DFT results

Q: What does LAK give for InGa4As5 in R3m?
A: The m_h* (harmonic average over directions) is 0.204 mₑ.

Task: estimate the PBE result for W3MoO8 in Imm2.
Answer: m_h* (harmonic average over directions) 0.490 mₑ

Q: What does PBE give for CsRbTeI6 in F-43m (+4.5% uniaxial strain along [001], other dimensions held) (remark: doubtful)?
A: The m_h* (harmonic average over directions) is 0.954 mₑ.

Task: estimate the r2SCAN result for HfGeO4 in P-4m2 (at 8 GPa) (remark: doubtful).
Answer: m_h* (harmonic average over directions) 1.574 mₑ